Computed values

Task: estimate the RPBE ΔSCF on r2SCAN+rVV10 geometries result for a surface Rh atom (bonded to 9 Rh, and to Si of the adsorbate; 0.1 Å above the adsorbate-free surface's top heavy atom) beside intact adsorbed SiH2 on bare (111)-oriented rhodium surface (coverage 1.01 per nm²) (remark: its lab check passed, but had no case like this; partly dissociated, with a bond stretched by over 18%; at best metastable, as a reacted form is lower).
Answer: binding energy of the Rh 3d5/2 photoemission line (zero at the Fermi level, calibrated using one measured line) 306.96 eV and Rh 3d5/2 core-level shift with respect to the substrate line -0.26 eV